Computed values

Ni8CuAu2 (C2/m) by PET-OMat-S (machine-learned potential) => transverse speed of sound in a polycrystal 2.333 km/s, elastic Debye temperature 339.2 K
Pd2Ni3Cu2 (Cm) by MACE-MPA-0 (machine-learned potential) => transverse speed of sound in a polycrystal 2.536 km/s, elastic Debye temperature 363.6 K
PbNi9Ge2 (P-3m1) by PET-OMat-S (machine-learned potential) => transverse speed of sound in a polycrystal 2.655 km/s, elastic Debye temperature 384.8 K
Pd3CoV12 (Fm-3) by MACE-MPA-0 (machine-learned potential) => transverse speed of sound in a polycrystal 2.935 km/s, elastic Debye temperature 411.6 K
Al5Mn2V (I4/mmm) by DFT-PBEsol => transverse speed of sound in a polycrystal 4.510 km/s, elastic Debye temperature 622.7 K
ZnAgPS3O (P1) by DFT-PBEsol => transverse speed of sound in a polycrystal 2.139 km/s, elastic Debye temperature 263.3 K
Ti6Ni3AgAl2 (I4mm) by EAM (force field) => transverse speed of sound in a polycrystal 2.398 km/s, elastic Debye temperature 319.0 K
Fe6Al2GaB6 (C2/m) by MACE-MPA-0 (machine-learned potential) => transverse speed of sound in a polycrystal 4.595 km/s, elastic Debye temperature 734.7 K
TiNb2Mo2Co (I4/mmm) by DFT-PBEsol => transverse speed of sound in a polycrystal 2.771 km/s, elastic Debye temperature 374.8 K
Y2ScHf3Ir6 (Immm) by DFT-r2SCAN => transverse speed of sound in a polycrystal 1.616 km/s, elastic Debye temperature 207.7 K
MnCu4TeSe3 (Cm) by PET-OMat-S (machine-learned potential) => transverse speed of sound in a polycrystal 1.784 km/s, elastic Debye temperature 217.6 K
BaSrNiF6 (P3m1) by DFT-PBEsol => transverse speed of sound in a polycrystal 2.414 km/s, elastic Debye temperature 340.4 K
Y3Cu3AlIn2 (Amm2) by PET-OMat-S (machine-learned potential) => transverse speed of sound in a polycrystal 2.579 km/s, elastic Debye temperature 311.8 K
Cd2Zn3S4Se (Imm2) by DFT-PBEsol => transverse speed of sound in a polycrystal 2.288 km/s, elastic Debye temperature 273.3 K
Na3K3AsP2H3 (R3) by PET-MAD-S 1.6 (machine-learned potential) => transverse speed of sound in a polycrystal 2.358 km/s, elastic Debye temperature 274.0 K
IrSc5LuO12 (P1) by MACE-MPA-0+D3(BJ) (machine-learned potential) => transverse speed of sound in a polycrystal 3.389 km/s, elastic Debye temperature 498.8 K
GdCuO3 (Pnma) by DFT-r2SCAN => transverse speed of sound in a polycrystal 2.821 km/s, elastic Debye temperature 414.2 K
Ti6C3SO (C2) by MACE-MPA-0 (machine-learned potential) => transverse speed of sound in a polycrystal 4.783 km/s, elastic Debye temperature 690.5 K
ordered In0.2Al0.8P0.4Sb0.6 (Cm) by PET-MAD-S 1.6+D3(BJ) (machine-learned potential) => transverse speed of sound in a polycrystal 2.773 km/s, elastic Debye temperature 310.5 K
Fe2TiTa5 (P-4m2) by EAM (force field) => transverse speed of sound in a polycrystal 1.934 km/s, elastic Debye temperature 254.3 K
Ag2NiCo2Rh (P1) by PET-OMat-S (machine-learned potential) => transverse speed of sound in a polycrystal 2.245 km/s, elastic Debye temperature 312.5 K
Ge3C5 (Cm) by PET-OMAD-S+D3(BJ) (machine-learned potential) => transverse speed of sound in a polycrystal 5.160 km/s, elastic Debye temperature 784.6 K
Bi2Ca4AsPO12 (Cm) by DFT-PBEsol => transverse speed of sound in a polycrystal 2.496 km/s, elastic Debye temperature 342.3 K
Pt9Pd3Nb4 (Cm) by PET-OMat-S (machine-learned potential) => transverse speed of sound in a polycrystal 2.369 km/s, elastic Debye temperature 314.5 K